KMgSbTe [P4/nmm] / r2SCAN / density: 3.84 g/cm³ / energy above competing phases: 276 meV/atom / cohesive energy: 2.46 eV/atom / states at Fermi level: 0.44 per eV per atom
InZr3Se4 [Pm-3m, no. 221] / PBEsol / density: 6.94 g/cm³ / energy above competing phases: 416 meV/atom / states at Fermi level: 0.74 per eV per atom
3R-MoS2 [R3m] / r²SCAN+D4 / density: 4.89 g/cm³ / energy above competing phases: -255 meV/atom [lab value: density = 5.0098 g/cm³ (3R, single crystal)]
BiCuO2 [P21/c, no. 14], ISPIN = 1 / r²SCAN+U / density: 8.00 g/cm³
LiIn3GaP3TeS [Imm2] / r²SCAN+rVV10 / density: 4.49 g/cm³ / energy above competing phases: 37 meV/atom / cohesive energy: 3.46 eV/atom
Ga2OF4 [P21/c, no. 14] / r2SCAN / density: 4.52 g/cm³ / energy above competing phases: 84 meV/atom / cohesive energy: 4.34 eV/atom
Mn2FeO3 [P2, no. 3] / r²SCAN+U / density: 5.51 g/cm³ / energy above competing phases: 18 meV/atom
MgSc5O8 [F-43m, no. 216] / r2SCAN / density: 3.68 g/cm³ / energy above competing phases: 92 meV/atom / cohesive energy: 6.75 eV/atom / states at Fermi level: 0.20 per eV per atom
Ca2SmTaO6 [P21, no. 4] / r2SCAN / density: 6.36 g/cm³ / energy above competing phases: -13 meV/atom
Cs2Cd5Sb4 [Cmcm, no. 63] / r²SCAN+rVV10 / density: 6.19 g/cm³ / energy above competing phases: -28 meV/atom / cohesive energy: 2.14 eV/atom
Sc2SeS [P63/mmc] / PBEsol / density: 4.57 g/cm³ / energy above competing phases: -37 meV/atom / states at Fermi level: 0.33 per eV per atom
monoclinic WO2 [P21/c] / r²SCAN+U / density: 10.56 g/cm³ [lab value: density = 10.82 g/cm³ (monoclinic, X-ray density)]